Calculated properties

Crystal & Space group & Method & Result \\
\hline
orthorhombic Y$_{4}$S$_{3}$O$_{4}$ & No. 38 & r2SCAN & cell length a 8.151 angstrom; b-axis lattice constant 3.776 angstrom; c 12.08 angstrom; crystallographic density D$_{x}$ 4.606 g/cm3; mean nearest-neighbor separation 2.275 angstrom \\
orthorhombic BiAuKCs & No. 40 & HSE06 & E$_{f}$ -0.5 eV per atom \\
HfCuGaAl & Pmmm & MS1 & electronic DOS in a window of about ±0.2 eV centered on the Fermi energy 0.324 states/eV per atom; mean Fermi velocity ⟨v$_{F}$⟩ 6.629 10⁵ m/s \\
orthorhombic AlPt$_{2}$La$_{2}$ & No. 71 & r2SCAN & V/N 23 Å³ per atom \\